First-principles data

S3Sb4Se3 in P21/m, -1% equibiaxial strain in (001); PBE+D3(BJ); electron effective mass m*: 0.38 m_0
Br3RbV in P63/mmc; r²SCAN; electron effective mass m*: 1.78 m_0
MoSe4W in P-6m2; GFN1-xTB (tight binding) (remark: doubtful); electron effective mass m*: 1.06 m_0
cubic cesium lead bromide in Pm-3m, uniaxial strain ε = +2.4% along [110]; PBEsol; electron effective mass m*: 0.20 m_0
C7Si6Ti in R3m, +1.5% strain along [0001], no Poisson relaxation; PBEsol; electron effective mass m*: 1.18 m_0
LuN5Sc4 in I4/m; r²SCAN (remark: doubtful: the gap is so narrow that the bands may be inverted); electron effective mass m*: 0.21 m_0
C2SnZr in P-4m2; r²SCAN; electron effective mass m*: 0.32 m_0
Ba2SnTiO6 in P4/mmm; PBE; electron effective mass m*: 0.29 m_0